First-principles data

Crystal & Symmetry & System & Theory & Remark & Result \\
\hline
Zn diffusion in bulk fcc Cu & - & - & DFT-PBEsol & the same calculation in r2SCAN missed its lab check & activation energy including any defect formation 2.01 eV \\
precursor complex in the gas-phase ligand metathesis of ScBr3 with AlH(CH3)2 giving ScHBr2 and Al(CH3)2Br & - & singlet state & ωB97X-D3(BJ) & - & entropy at 298 K and 1 bar relative to the separated reactants -181.4 J/(mol K); Sc-C distance (additional bond between the two reactants) 2.25 Å; Sc-C Mayer bond order (additional bond between the two reactants) 0.59; total Hirshfeld charge on the first reactant's atoms -0.03 e \\
the gas-phase reaction GaH2(NEtMe) → GaH3 + MeN=CHMe & - & - & ωB97M(2)//PBE0-D3(BJ) & not checked against measurements & reaction enthalpy at 298 K 129.8 kJ/mol \\
amorphous Si3N4 with 4.3×10¹⁴ cm⁻² NH2 and 4.3×10¹⁴ cm⁻² NH & - & reaction [C2H3O2]* + Mo(C6H6)2 → [C2H3O2]Mo(C6H6)* + C6H6 at a full inhibitor layer of acetic acid (bound by AcOH + NH2* → C2H3O2* + NH3; 4.3 per nm²), in-plane cell area 1.16 nm² & optB88-vdW//r²SCAN+rVV10 & not checked against measurements; a structure isn't fully relaxed; from a constrained structure, not a true saddle; its edge-sharing tetrahedra may be unusually reactive; one patch of a glass that a learned potential made; the slab has a lower form; the true top may be higher & transition-state energy (relative to the separated reactants) -0.12 eV \\
Si36F8O68 model of FSG (SiOF) containing 7 atom % F & - & reaction Si-O + NH3 → Si-NH2 + H-O of one molecule with one Si-O bond, single typical site: bond length 1.62 Å, Si under attack with 4 O neighbors, departing O with 2 Si neighbors and a bond angle of 142° & transition-state theory on r²SCAN+rVV10 & not checked against measurements; the glass is a bond-switching model; other bonds change too; no tunnelling or back reaction & log10 of the rate per bond in s⁻¹ (in equilibrium with the gas at 1 bar, 400 °C) -6.7; log10 of the rate per bond in s⁻¹ (in equilibrium with the gas at 1 bar, 900 °C) -1.7 \\
α-molybdenum disilicide & I4/mmm & - & PBEsol + Boltzmann transport & the same calculation in r2SCAN missed its lab check & phonon-limited resistivity at 673 K (along a) 47.1 μΩ cm; phonon-limited resistivity at 673 K (along c) 31.8 μΩ cm; phonon-limited resistivity at 673 K (averaged over directions) 40.6 μΩ cm \\
single Sr atom on suspended graphene with one C vacancy and N substituted at all 3 rim sites & - & - & r²SCAN+rVV10 & not checked against measurements & barrier to pass through the sheet from where it lands 6.80 eV \\
YPtAs & P63/mmc & r2SCAN-optimized geometry & DFT-HSE06 & - & mean Fermi velocity 6.70 ×10⁵ m/s \\